DFT results

* MgPbSSe (C2/m): r2SCAN meta-GGA hole mass (harmonic mean over directions) 0.582 m_e
* potassium tin arsenide (KSnAs) (P3m1): DFT (PBEsol) hole mass (harmonic mean over directions) 0.331 m_e, shear modulus (Hill average) 15.66 GPa, Young's modulus (Hill average) 39.54 GPa, elastic constant C11 61.34 GPa, elastic constant C12 16.92 GPa
* ordered Mg0.5Cd0.5SiP2 (I-4): r2SCAN meta-GGA hole mass (harmonic mean over directions) 0.373 m_e, shear modulus (Hill average) 40.78 GPa, Young's modulus (Hill average) 105.0 GPa, elastic constant C11 128.0 GPa, elastic constant C12 57.82 GPa
* O5STi3 (P31m): HSE06+D3(BJ) (remark: doubtful) hole mass (harmonic mean over directions) 2.643 m_e
* gallium lead bromide (Ga2PbBr6) (R3): mTASK hole mass (harmonic mean over directions) 1.451 m_e
* barium strontium tin oxide (BaSrSnO4) (Cmcm): r2SCAN meta-GGA (remark: doubtful) hole mass (harmonic mean over directions) 1.496 m_e
* cesium sodium telluride (CsNaTe) (P-6m2): vdW-DF3-opt1 hole mass (harmonic mean over directions) 0.596 m_e, shear modulus (Hill average) 8.41 GPa, Young's modulus (Hill average) 21.37 GPa, elastic constant C11 34.77 GPa, elastic constant C12 16.50 GPa
* YGaV2O8 (I-4): r2SCAN meta-GGA hole mass (harmonic mean over directions) 1.828 m_e
* Ca3Se2Te (P-3m1): DFT (PBEsol) hole mass (harmonic mean over directions) 0.382 m_e, shear modulus (Hill average) 31.31 GPa, Young's modulus (Hill average) 77.11 GPa, elastic constant C11 86.99 GPa, elastic constant C12 24.60 GPa
* AsFSSe4 (P1): r²SCAN+D3(BJ) hole mass (harmonic mean over directions) 0.668 m_e, shear modulus (Hill average) 7.13 GPa, Young's modulus (Hill average) 18.14 GPa, highest zone-centre vibration of the computed cell 530.6 cm⁻¹, Poisson's ratio (Hill average) 0.273
* rubidium thallium tantalum selenide (Rb2TlTaSe4) (I-42m): DFT (PBEsol) (remark: doubtful) hole mass (harmonic mean over directions) 0.965 m_e
* calcium scandium copper telluride (CaScCuTe3) (P21/m): r2SCAN meta-GGA hole mass (harmonic mean over directions) 0.413 m_e
* LiFeO3 (R-3): DFT (PBEsol) hole mass (harmonic mean over directions) 2.520 m_e, shear modulus (Hill average) 44.63 GPa, Young's modulus (Hill average) 116.2 GPa, largest spin moment on one atom 2.052 μB, Poisson's ratio (Hill average) 0.302
* aluminum gallium telluride (AlGaTe3) (P21/m): r²SCAN+D3(BJ) (remark: doubtful) hole mass (harmonic mean over directions) 0.455 m_e
* calcium bismuth sulfide (CaBi2S4) (R-3m): r²SCAN+rVV10+SOC hole mass (harmonic mean over directions) 0.587 m_e
* TiSiO4 (P2/c): r²SCAN+rVV10 hole mass (harmonic mean over directions) 1.597 m_e